1. Mo2TiS3Se3, sheet: PBE (remark: doubtful) work function 4.92 eV
2. ordered Ga<sub>0.5</sub>Al<sub>1.5</sub>O<sub>3</sub> (Pm): PBEsol lattice constant a 4.682 Å, lattice constant b 3.031 Å, lattice constant c 9.771 Å, density 2.954 g/cm³, mean distance to the nearest neighbour 1.735 Å, β of the conventional cell 90.27 °
3. ordered Zr<sub>0.5</sub>Ti<sub>0.5</sub>Si (Pmn2<sub>1</sub>), under uniaxial strain of -4.5% in the [010] direction: PBEsol energy relative to the unstrained cell 19.23 meV/atom, uniaxial stress, positive in tension -8.407 GPa
4. rocksalt PbSe (Fm-3m), under uniaxial strain of +2% in the [110] direction: GFN1-xTB (tight binding) energy relative to the unstrained cell 2.111 meV/atom, uniaxial stress, positive in tension 1.321 GPa
5. EuGaAl<sub>3</sub> (I-4m2), +2% biaxial strain parallel to (001): SevenNet-l3i5 (machine-learned potential) volume 21.9 Å³/atom
6. zincblende GaAs (F-43m), -1.2% biaxial strain parallel to (110): LDA calculated band gap 0.51 eV; vs experiment: unstrained GaAs (F-43m): band gap = 1.4 eV (300 K)
7. PdTaNbS<sub>6</sub>, sheet, uniaxial ε = +1.5% along the shortest lattice translation: PET-MAD-S 1.6 (machine-learned potential) energy relative to the unstrained cell 2.161 meV/atom, uniaxial stress, positive in tension 1.371 N/m
8. Nb<sub>3</sub>AsP<sub>2</sub> (Cm), Cm configuration, 42% heteroatomic pairs: PET-OMAD-S (machine-learned potential) lowest optical phonon at the zone centre (negative if imaginary) 113.3 cm⁻¹
9. cubic CaF<sub>2</sub>, +1% biaxial strain parallel to (001): WC energy relative to the unstrained cell 1.643 meV/atom, mean in-plane stress, positive in tension 1.899 GPa
10. ordered W<sub>0.5</sub>Mo<sub>0.5</sub>Co<sub>3</sub> (P-6m2), under uniaxial strain of +1.5% in the [11-20] direction: PBE mean transverse strain -0.391 %
11. Pb<sub>2</sub>HfZrO<sub>6</sub> (P4/mmm): PBEsol (remark: without LO-TO splitting) highest zone-center phonon frequency 765 cm-1
12. ScZr<sub>3</sub>Si<sub>4</sub> (Imm2), +3% biaxial strain parallel to (001): PBE density of states within about 0.2 eV of the Fermi level 0.506 states/eV per atom, energy relative to the unstrained cell 26.08 meV/atom, mean in-plane stress, positive in tension 7.593 GPa
13. ordered Sc<sub>0.5</sub>Al<sub>0.5</sub>N (P4/mmm): rSCAN volume 10.0 Å³/atom
14. CdZnTe2 (P3m1): PBE+D3 (remark: doubtful: it includes the strain energy of another functional's geometry) formation energy -0.38 eV/atom
15. ordered TiSi<sub>0.5</sub>Sn<sub>0.5</sub> (Pmmm), in the Ti<sub>2</sub>SiGe lattice: PBEsol density of states within about 0.2 eV of the Fermi level 0.602 states/eV per atom
16. Ti2CN (R-3m): vdW-DF2 density of states within about 0.2 eV of the Fermi level 0.386 states/eV per atom, mean Fermi velocity 5.238 10⁵ m/s